Simulation summary

At the RPBE//rev-vdW-DF2 level, the reaction AlH2(N(CH3)2)* → AlH2* + N(CH3)2* on Al/Co-terminated CoAl(110) (remark: this method puts whole depositions too far uphill) shows a reaction energy with each species adsorbed separately of 1.20 eV.
At the rev-vdW-DF2 level, the conversion of adsorbed CH₃CH₂OH and adsorbed fluorine into adsorbed CH₃CH₂O and adsorbed HF on Mo(110) (remark: not checked against measurements) shows a reaction energy with each species adsorbed separately of 0.07 eV.
At the RPBE//r2SCAN+rVV10 level, the reaction HfCp2Cl2 → Hf(C5H5)Cl2* + C5H5* (HfCp2Cl2 = dichlorobis(cyclopentadienyl)hafnium) on bare Pt(111) (1.07 nm² cell) (remark: not checked against measurements; its electronic state is in doubt) shows a reaction energy from the separated reactants to the adsorbed products of -0.37 eV.
According to r2SCAN+rVV10//rev-vdW-DF2, the reaction Ru(cymene)(chd)* + O* → Ru(cyclo[CH2CHCHCHCHCH])(cymene)* + OH* on Ru(10-11) (chd: 1,3-cyclohexadiene, cymene: p-cymene) (remark: this method puts whole depositions too far uphill) has a reaction energy with each species adsorbed separately of -3.26 eV.
At the r2SCAN+rVV10 level, the reaction [C2H3O2]* + MoOF4 → F* + [C2H3O2]MoOF3 at a full inhibitor layer of acetic acid (bound by AcOH + NH2* → C2H3O2* + NH3; 4.3 per nm²) on amorphous Si₃N₄, surface groups: 4.3 NH₂/nm² + 4.3 NH/nm² (1.16 nm² cell) (remark: not checked against measurements; its edge-sharing tetrahedra may be unusually reactive; its electronic state is in doubt; one patch of a glass that a learned potential made; the by-product is still bonded; the slab has a lower form) shows a reaction energy ΔE_r from isolated reactants to the intermediate before by-product release of 0.54 eV.
According to r2SCAN+rVV10//rev-vdW-DF2, the reaction tmeda* → CH3N(CH3)CH2CHN(CH3)CH3* + H* on Ni/Si-terminated NiSi(010) (axes b < a < c) (tmeda: tetramethylethylenediamine) (remark: not checked against measurements) has a reaction energy with each species adsorbed separately of -1.00 eV.
At the HSE06-D3(BJ)//r2SCAN+rVV10 level, the reaction TiCl4 → TiCl3* + Cl* on amorphous Al₂O₃ with 7.2 OH per 100 Å² of surface (1.11 nm² cell) (remark: not checked against measurements; one patch of a glass that a learned potential made; other bonds change too; the slab has a lower form) shows a reaction energy from the separated reactants to the adsorbed products of -1.49 eV.
According to rev-vdW-DF2 on r2SCAN+rVV10 geometries, the reaction Si-N + HF → Si-F + H-N of one molecule with one Si-N bond in SiBCN glass (H atomic fraction 8%, model stoichiometry Si₂₈B₂₄N₅₄C₈H₁₀) (at one 1.74 Å bond picked as typical, with the attacked Si bonded to 4 N, and the leaving N to 1 B and 2 Si at angles of 116° and 121° to the bond) (remark: the same calculation in r2SCAN+rVV10 missed its lab check on reaction energies; the glass is a bond-switching model; other bonds change too; this glass's gap and easiest reactions may be those of defects; the attacked bond doesn't fully break) has an energy change on reaction, starting from the free gas and the gas-free glass (negative when favoured) of -0.03 eV.
At the rev-vdW-DF2 level, the elementary step CH₃NHCH* → CH₃NHC* + H* on the Ni-terminated (100) surface of δ-Ni₂Si (axes b < a < c) (remark: not checked against measurements) shows a reaction energy with each species adsorbed separately of 0.37 eV.
According to HSE06-D3(BJ)//r2SCAN+rVV10, the reaction H* + H* → H2(g) (recombinative desorption) at two top atoms that surface each other across a trough (Ga-H and As-H) on otherwise clean GaAs(110) (1.35 nm² cell) (remark: not checked against measurements) has a ΔE to the non-interacting products (reaction energy) of -0.18 eV, a reaction energy to the adsorbed products, before desorption of -0.29 eV and an E_des of the gaseous product of 0.11 eV.
At the rev-vdW-DF2 level, the conversion of surface-bound TiCpCl3 and AlCl₂ into surface-bound TiCpCl2 and AlCl₃ on aluminum-terminated Al₃Ti(110) (remark: this method puts whole depositions too far uphill) shows a reaction energy with each species adsorbed separately of -1.07 eV.
At the rev-vdW-DF2 on r2SCAN+rVV10 geometries level, the reaction Y-O + HF → Y-F + H-O of one molecule with one Y-O bond in Y₂Si₂O₇ (amorphous) (at one 2.22 Å bond picked as typical, with the attacked Y bonded to 7 O, and the leaving O to 1 Si and 2 Y at angles of 100° and 131° to the bond) (remark: the same calculation in r2SCAN+rVV10 missed its lab check on reaction energies; a learned potential made the glass; other bonds change too; the search is unsure in glasses with a metal; the molecule falls apart with no barrier; the attacked bond doesn't fully break) shows an energy change on reaction, starting from the free gas and the gas-free glass (negative when favoured) of -0.43 eV.